Computed values

Compound & Space group & Method & ΔH$_{f}$ [eV atom⁻¹] \\
\hline
C$_{4}$H$_{8}$N$_{2}$O$_{6}$U & C2/c, monoclinic & r2SCAN+rVV10 & -0.90 \\